First-principles data

formula & space group & case & theory & remark & result \\
\hline
β-Si$_3$N$_4$ (0001) facet functionalized with NH$_2$ at 6.0/nm² and NH at 6.0/nm² & - & Cl atom (in Cl2HSi; bonded to Si; one of 2 alike) of the adsorbed product of the step N-H* + SiHCl3 → N-SiHCl2* + HCl, θ = 0.67 nm⁻² & r2SCAN ΔSCF on r2SCAN+rVV10 geometries & its lab check passed, but had no case like this; the product may have lower forms & Cl 2p3/2 binding energy (referenced to the vacuum level of the adsorbate-free surface, calibrated to one measured line) 204.24 eV \\
ZnInGaO4 & R3m & Y on Zn's site, ordered model, charge +1, no free-carrier scattering, 1e20 defects/cm³, averaged over directions & PBEsol (partly with r2SCAN force constants) + T-matrix and Boltzmann transport & the same calculation in r2SCAN missed its lab check on dopants that give free carriers; the defect's scattering is probably a little low; the real, disordered material conducts heat much less well & κ$_L$ (300 K, defect IFC perturbation only) 20.2 W m⁻¹ K⁻¹ \\
Si3≡Si• dangling bond near the Al$_2$O$_3$/Si(001) interface & - & 0.9 Å into the Si from interface 1, the upper (001) face of Si against Al2O3, total charge 0, reaction: Si• + H2O → Si-OH + H & RPBE + transition-state theory with a kT/h prefactor & one path at one site in one model; the bonds that change differ from those named; the released atom ends up bonded, not free; not checked against measurements & log10(k$_{rev}$/s⁻¹) with zero-point energy correction at 125 °C -5.8; log10(k$_{rev}$/s⁻¹) with zero-point energy correction at 400 °C 2.1 \\
previously adsorbate-free (10-10) face of GaN loaded with 2.0 HF per square nanometer & - & 0.99 nm² slab cell & r2SCAN+rVV10 & - & mean Bader charge before modification of surface N bonded to 1 H of the added atoms -1.59 e; final-state mean Bader charge of surface nitrogen bonded to 1 added H -1.50 e; mean d(N–Ga) of intact back bonds, pre-modification, surface N receiving 1 added H 1.858 Å; avg. N-Ga back bond length, modified surface, intact bonds, surface N with 1 added H 1.938 Å \\
dehydrated amorphous SiO$_2$ with strained, exposed Si sites and 1.4 free OH/nm² & - & C atom (in C2H4; bonded to 2 H and C, and to O of the surface) of reacted C2H4 (inserted into a surface Si-O bond), θ = 0.69 nm⁻² & r2SCAN+rVV10 & one small patch, and a learned potential made the glass; the surface is metastable, as it has a lower form; other products may be lower & C-H bond distance 1.09 Å; C–C bond length 1.52 Å; bond length between adsorbate C and surface O 1.44 Å; height above the topmost non-hydrogen atom of the adsorbate-free surface -0.6 Å \\
Cl on C's site in a stack of monoclinic HfO2(001) between Ti3AlC(001) electrodes & - & 0.8 Å inside the electrode from interface 1, at a site bonded to 6 Ti, 7.5×10¹³ per cm² & LAK & one site in one model; the defect moves or rebonds away from this site; includes a wider rearrangement of the stack; only its sign was checked against measurements & shift in electron barrier height (positive if the EWF increases) 0.06 eV \\
adsorption structure of NH$_3$ on bare, non-hydroxylated m-WO$_3$(001) & - & non-dissociative adsorption, θ = 0.92 nm⁻² & r2SCAN+rVV10 & - & substrate deformation energy E$_{def}$,sub 0.28 eV; E$_{def}$(adsorbate) 0.00 eV; E$_{int}$ between the deformed adsorbate and surface -1.86 eV; E$_c$^nl contribution to E$_{ads}$ -0.20 eV; adsorption ΔZPE 0.14 eV; highest harmonic vibrational frequency of the adsorbate 3547 cm⁻¹ \\
dissociation of adsorbed SiH$_2$Cl into adsorbed SiH$_2$ and Cl on the Co/Si-terminated CoSi$_2$(110) surface & - & - & harmonic transition-state theory on r2SCAN+rVV10//rev-vdW-DF2 & the same calculation in rev-vdW-DF2 missed its lab check on barriers & log10(k$_1$/s⁻¹), forward step, T = 200 °C 6.7; log10(k$_1$/s⁻¹), forward step, T = 300 °C 7.8; log10(k$_1$/s⁻¹), forward step, T = 400 °C 8.6; base-10 logarithm of the per-site reverse rate constant in s⁻¹ at 300 °C and unit coverages 7.1 \\
cubic Laves phase Al2La & Fd-3m & - & r2SCAN + SOC & not checked against measurements & resistivity–mean free path product, constant-λ approximation 16.6 ×10⁻¹⁶ Ω m² \\
wurtzite AlN with 16.7% Gd on the cation sublattice & - & (0001) thin film, in-plane biaxial strain -3%, one Al$_{40}$Gd$_8$N$_{48}$ quasirandom supercell, homogeneous ferroelectric switching along the path through the planar h-BN-like configuration & DFT-PBEsol & - & P$_{sp}$ (half the switching charge along c) 135.9 μC/cm2 \\
adatom-bearing Ru(0001) & - & reaction Ru(hfac)* + Hhfac(g) → Ru(hfac)2* + 0.5 H2(g) at the added Ru atom (originally bonded to 3 Ru), 1.57 nm² slab cell & RPBE//r2SCAN+rVV10 & not checked against measurements; its electronic state is in doubt & ΔE of ligand uptake -0.21 eV \\
interstitial H in amorphous In-Ga-Zn oxide (In:Ga:Zn = 1:3:6) & - & mean over samples & DFT-r2SCAN & a learned potential made the glass; the activation energy is too high, to judge by measurements & migration energy for long-range transport measured from the global-minimum site, charge state +1 1.18 eV \\